Calculated properties

compound	symmetry	functional	result
Ag$_2$ZnZr$_2$F$_{14}$	C2/m	r2SCAN	m$_e$* 4.70 m_0
Ca2(SO4)2·H2O	C2	r2SCAN	valence-band hole effective mass at an angle of 14° to a 24 m_0; m$_h$* (∥ b) 29 m_0; hole effective mass at 14 degrees from the direction perpendicular to the ab plane 32 m_0
Zr$_6$PdAl	I4/mmm	r2SCAN	reflectance (λ = 450 nm) 51 %; reflectance (λ = 550 nm) 62 %; reflectance (λ = 633 nm) 61 %; reflectance (λ = 650 nm) 61 %
Sr$_4$In$_3$Ge	Pmm2	r2SCAN	compression modulus 32 GPa
TiCl$_3$	P$\bar{1}$	r2SCAN+U+rVV10	V$_{zz}$(Ti) 6.54 ×10²¹ V/m²; (V$_{xx}$ − V$_{yy}$)/V$_{zz}$ at the Ti site 0.00; Ti quadrupolar coupling magnitude 39.1 MHz; highest NQR transition frequency for Ti 8.37 MHz
Sc$_{12}$Co$_5$Ga	Immm	r2SCAN	ΔE$_f$ -0.2 eV per atom
C$_9$H$_{12}$N$_2$O$_5$	P2$_1$	r2SCAN+rVV10	m$_e$* 4.10 m_0
BaMg$_4$In$_2$	R$\bar{3}$m	r2SCAN	density of states at the Fermi energy 0.40 per eV per atom